Computed values

rev-vdW-DF2 gives an antiparallel bilayer of H-WTe2 on SnS2 midway between AbC AcA and AbC BaB stacking (sites lettered from the bottom, anions in capitals, strained to a common lattice) (remark: not checked against measurements; rough, as the gap is nearly or fully closed; sensitive to the choice of valence shells) an energy relative to AbC AcA stacking of 34.61 meV per unit cell and a d$_{int}$ (distance between the layers' facing atomic planes) of 3.313 Å.